When F on O's site next to Mg on Ga's site in β-Ga2O3 [C2/m] (in its lowest form at each charge) is calculated with DFT-r2SCAN (remark: not checked against measurements), the lowest eigenvalue of the elastic dipole tensor in charge state 0 (positive for lattice expansion) is 2.8 eV, the median of the three elastic dipole tensor eigenvalues for the defect with charge 0 (positive when the crystal tends to expand) is 3.5 eV and the highest principal component of the elastic dipole tensor, P_max (charge state 0, positive for expansion of the host) is 5.1 eV. We ran PBEsol + defect scattering theory on chlorine displaced off-center from the aluminum lattice site in ZrAl [Cmcm, No. 63] (remark: not checked against measurements) and found that its average residual resistivity per at.% over crystal directions, dilute limit is 28.4 μΩ cm per at.%. When substitutional phosphorus on the oxygen site in alpha-Al2O3 (spin magnetic moments of 1 and 0 μB in charge states +2 and +1, respectively, metastable in charge state +1) is calculated with DFT-r2SCAN (remark: one charge is never the lowest (negative U); this method missed its lab check), the E(+2/+1) - E_VBM is 2.05 eV and the E_CBM - E(+2/+1) is 5.10 eV. We ran r2SCAN+rVV10 on a C atom (in C4H11NSi; bonded to 3 H and N; C-N 1.51 Å) of reacted SiMe3(NMe2) (split into C4H11NSi (on N and Si), H (on N) and CH3 (on Si)) on bare (0001) β-Si3N4 (surface concentration Γ = 0.67 nm⁻²) (remark: the surface is metastable, as it has a lower form; other products may be lower) and found that its minimum bond distance r_min(C–H) is 1.08 Å, its maximum C–H bond length is 1.09 Å and its height above the topmost non-hydrogen atom of the adsorbate-free surface is 1.8 Å. When phosphorus on the gallium site in GaP (tetrahedral T_d center with net charge +2) is calculated with DFT-r2SCAN (remark: further local modes may be missing), the mean P–P distance (defect P to 4 neighbours, 64-site cell, 1 k-point) is 2.252 Å and the net integrated spin magnetization is 0 μB. When N2O adsorbed on the Rh(111) surface precovered with 6.0 × 10^14 Cl atoms/cm² (A = 1.01 nm²) is calculated with optB88-vdW//rev-vdW-DF2 (remark: the same calculation in rev-vdW-DF2 missed its lab check on clean surfaces), the chemisorption or physisorption energy (negative if bound) is -0.58 eV and the change in E_ads with respect to the pristine surface (positive = less strongly bound) is 0.00 eV. When Be-doped rocksalt Al0.75Sc0.25N with 12.5% cation substitution and charge-compensating vacancies on 4.17% of the nitrogen sites (zero pressure, one Al30Sc12Be6N46 SQS) is calculated with HSE06 on r2SCAN+rVV10 geometries (remark: this method missed its lab check), the theoretical VBM–CBM gap (counting any defect levels) is 2.8 eV. We ran r2SCAN+rVV10 on a 6-atom Co cluster on bare MgO(100) (lowest form found, unreacted with the surface) (remark: this method missed its lab check; the reference is hcp Co, though this method puts fcc lower) and found that its formation energy per atom relative to the bulk metal is 1.97 eV. When hexagonal Tl2Pt3 [P63/mmc] (r2SCAN-relaxed structure) is calculated with HSE06 + Boltzmann transport with a constant mean free path (remark: the same calculation in r2SCAN missed its lab check; the mean Hall coefficient's sign depends on the scattering that is assumed), the low-field ordinary Hall constant at 295 K for a field applied along the a direction (positive if hole-like) is -34.8 ×10⁻¹⁰ m³/C, the ordinary part of the weak-field Hall coefficient at 295 K for H//c (R_H < 0 if electron-like) is 74.5 ×10⁻¹⁰ m³/C and the ordinary Hall coefficient R_0 in the weak-field limit at 295 K, averaged over directions (negative for electron-like carriers) is 1.65 ×10⁻¹⁰ m³/C. We ran DFT-r2SCAN on H_O (one H on an O site) in amorphous In-Ga-Zn oxide with In:Ga:Zn = 1:4:1 (charge state +1, H bonded to Zn (1.62 Å) and Ga (1.68 Å), closest O 2.56 Å away from H) (remark: a learned potential made the glass; this method's wavenumbers just missed their lab check) and found that its wavenumber of the stiffest harmonic H mode is 1927 cm^-1 and its Bader charge on H is -0.44 e. We ran PBE0-D3(BJ) on gaseous SnCl4(py) (py: pyridine) and found that its shortest Sn-Cl distance, centre to ligand is 2.331 Å, its longest center-to-ligand Sn-Cl distance is 2.343 Å, its distance from the central Sn to the ligand N atom is 2.362 Å, its intrinsic atomic orbital (IAO) charge of the central Sn atom is 1.29 e and its QTAIM charge on the central Sn is 2.12 e. When interstitial Mg in amorphous Si3N4 (averaged over the lowest-energy site in each cell) is calculated with HSE06 on r2SCAN geometries (remark: not checked against measurements; a learned potential made the glass; the guest binds to a flaw of the glass in some cells; a charge between them is left out, as it didn't stay on the guest), the E(+2/0) - E_VBM is 1.93 eV.